First-principles data

When a Cl atom (in Cl4W; bonded to W, and to 2 Co of the surface; Cl-W 2.43 Å, Cl-surface Co 2.49 to 2.55 Å) of reacted WCl6 (split into Cl4W (on Co) and 2 × Cl (on Co)) on pristine Co(0001) (surface coverage 1.19 nm⁻²) is calculated with RPBE ΔSCF on r2SCAN+rVV10 geometries (remark: its lab check passed, but had no case like this; other products may be lower), the Cl 2p3/2 BE (vs. E_F, one-point calibration to experiment) is 199.10 eV.
We ran r2SCAN ΔSCF on r2SCAN+rVV10 geometries on a Cl atom (bonded to Mo; Cl-Mo 2.29 Å) of intact adsorbed MoCl5 on Ir(111) slab with a p(2×2) array of O adatoms in threefold fcc positions (¼ monolayer) (surface coverage 0.98 nm⁻²) (remark: its lab check passed, but had no case like this; may be in another magnetic state; at best metastable, as a reacted form is lower; a bond of the surface opens) and found that its Cl 2p3/2 BE (vs. E_F, one-point calibration to experiment) is 197.05 eV.
We ran PBEsol ΔSCF on r2SCAN+rVV10 geometries on a Cl atom (bonded to Mo, and to Hf of the surface; Cl-Mo 2.69 Å, Cl-surface Hf 2.54 Å) of intact adsorbed MoOCl4 on bare monoclinic HfO2(-111) (coverage 0.76 per nm²) (remark: its lab check passed, but had no case like this) and found that its Cl 2p3/2 BE (vs. E_vac of the adsorbate-free surface, one-point calibration to experiment) is 203.53 eV.
We ran HSE06 ΔSCF on r2SCAN+rVV10 geometries on a Cl atom (bonded to Hf) of intact adsorbed HfCl4 on hydroxylated anatase TiO₂(001) surface (4.7 terminal OH/nm²) (surface coverage 0.78 nm⁻²) (remark: its lab check passed, but had no case like this; the real surface's full reconstruction is left out) and found that its Cl 2p3/2 BE (vs. E_vac of the adsorbate-free surface, one-point calibration to experiment) is 204.22 eV.
When a Cl atom (bonded to Si) of intact adsorbed SiCl4 on pristine W(110) (surface coverage 0.88 nm⁻²) is calculated with PBEsol ΔSCF on r2SCAN+rVV10 geometries (remark: its lab check passed, but had no case like this; at best metastable, as a reacted form is lower; a charge-transfer final state, so the main line may lie higher), the Cl 2p3/2 BE (vs. E_F, one-point calibration to experiment) is 200.56 eV.